Simulation summary

BEEF-vdW run on HgZn3STe3 [P3m1], (11-20) surface, 6.4 Å film (remark: doubtful: it includes the strain energy of another functional's geometry) finished: surface energy γ = 0.13 J/m^2
r²SCAN+SOC run on Fe2TlS2 [I4/mmm, no. 139], neutral interstitial H atom, 25-atom cell, μ_i = μ_i(pure element) finished: E_form = 1.06 eV